Calculated properties

ordered TaW1.5Mo0.5 in Cmm2 was studied in LAK, where its density of states N(E) averaged over approximately EF ± 0.2 eV equals 0.504 states/eV per atom. Ag2MnGeSe4 in I-42m (on the lattice of Ag2MnGeTe4) was studied in GGA-PBE (remark: doubtful), where its density of states N(E) averaged over approximately EF ± 0.2 eV equals 0.042 states/eV per atom and its spin polarisation of the electronic states near the Fermi level equals 66.20 %. TiVSi4 in Amm2 (+3.6% (001) biaxial strain, out-of-plane dimension fixed) was studied in LDA (VWN), where its density of states N(E) averaged over approximately EF ± 0.2 eV equals 0.566 states/eV per atom. AuAg3In3Ga in Amm2 was studied in PW91, where its density of states N(E) averaged over approximately EF ± 0.2 eV equals 0.322 states/eV per atom. Pb2BiNbO6 in P4/mmm was studied in PBE+rVV10L+U, where its density of states N(E) averaged over approximately EF ± 0.2 eV equals 0.209 states/eV per atom. Within GGA-PBE, FePd2PtNi4 in P4mm (uniaxial strain ∥ [001]: +2.25%, transverse dimensions constant) is found to have a density of states N(E) averaged over approximately EF ± 0.2 eV of 1.274 states/eV per atom, a spin polarisation of the electronic states near the Fermi level of -61.84 %, a largest on-site spin moment of 3.053 μB, a strain energy of 4.595 meV/atom and a σ (uniaxial, tension positive) of 5.184 GPa. Within GGA-PBEsol, Ge4As2BrI in Cm (remark: doubtful) is found to have a density of states N(E) averaged over approximately EF ± 0.2 eV of 0.053 states/eV per atom. HfTiNbN3 in I4mm was studied in LAK, where its density of states N(E) averaged over approximately EF ± 0.2 eV equals 0.340 states/eV per atom. Within GGA-PBEsol, NiAuSn6Bi2 in C2 ((010)-plane biaxial strain: -1.5%) is found to have a density of states N(E) averaged over approximately EF ± 0.2 eV of 0.451 states/eV per atom and an average in-plane stress (σxx + σyy)/2 (tensile > 0) of -1.821 GPa. TiS2 in P-3m1 (ε_[11-20] = +2.25%, uniaxial) was studied in PBE+D3(BJ) (remark: doubtful), where its density of states N(E) averaged over approximately EF ± 0.2 eV equals 0.166 states/eV per atom. Pb2GaVO6 in P4/mmm (at a pressure of 4 GPa) was studied in revPBE, where its density of states N(E) averaged over approximately EF ± 0.2 eV equals 0.046 states/eV per atom. Within r²SCAN, CoFe in Pm-3m is found to have a density of states N(E) averaged over approximately EF ± 0.2 eV of 0.339 states/eV per atom, an avg. Fermi velocity vF of 6.090 10⁵ m/s, a spin polarisation of the electronic states near the Fermi level of -17.14 %, a G_VRH of 116.7 GPa, a modulus of elasticity (Hill average) of 292.3 GPa and a c11 of 306.8 GPa.